- orthorhombic HgSb₂ (010) in Pna2₁: DFT-r2SCAN surface energy 0.25 J/m2
- rhombohedral ThMo₆Se₈ in R3̄: r2SCAN+rVV10 net magnetic moment 0.00 μB/atom
- orthorhombic MgAl₂S₄ (magnesium thioaluminate) in Imma: r2SCAN, quasi-harmonic to first order mean linear thermal expansion at 300 K by r2SCAN 6.4 10⁻⁶/K, mean linear thermal expansion from 300 to 1000 K by r2SCAN 7.5 10⁻⁶/K, mean Grüneisen parameter at 300 K by r2SCAN 0.42, thermal pressure coefficient at 300 K by r2SCAN 0.64 MPa/K
- rhombohedral LiSr₄CeCd₄As₇ in R3m: DFT-r2SCAN density 5.49 g/cm³, energy above competing phases 32 meV/atom, cohesive energy 3.20 eV/atom
- tetragonal YVO₄ (yttrium orthovanadate) in I4₁/amd, temperature: 300: Boltzmann equation in PET-MAD, on a structure that the potential relaxed and DFT didn't mean lattice thermal conductivity at 300 K by the Boltzmann equation in a learned potential 9.40 W/(m K), lattice thermal conductivity in its best direction at 300 K by the Boltzmann equation in a learned potential 13.28 W/(m K), lattice thermal conductivity in its worst direction at 300 K by the Boltzmann equation in a learned potential 7.46 W/(m K), ratio of the best direction's lattice thermal conductivity to the worst's at 300 K by the Boltzmann equation in a learned potential 1.78, mean lattice thermal conductivity with one isotope of each element at 300 K by the Boltzmann equation in a learned potential 9.42 W/(m K), mean width of the phonons, as a share of their frequency, at 300 K by the Boltzmann equation in a learned potential 1.79 %; vs measured: thermal conductivity 7 W/(m K) (single crystal, along a, undoped, approximate literature average)
- Hg2ZnTe3 in I-4m2: DFT-r2SCAN volume 33.0 Å³/atom
- Sc3HfN4 in P63/mmc: r2SCAN, from the Fermi surface mean plasma frequency 2.67 eV
- rhombohedral K₄CdBi₂ in R3̄m: DFT-r2SCAN electronic permittivity by r2SCAN 5.61
- tetragonal RhGa₅ in I4/mcm: PBEsol with the coupling to phonons Sommerfeld coefficient γ 8.62 mJ/(mol K²)
- triclinic Bi₆Mo₂TeO₁₈ in P1̄, non-spin-polarized: DFT-r2SCAN volume 13.3 Å³/atom
- RhAsTe in P213, (210) surface: DFT-r2SCAN (remark: may be polar) surface energy 1.20 J/m2
- monoclinic Cd₃SiAs₃ (001) in P2/c: r2SCAN+rVV10 surface energy 0.63 J/m2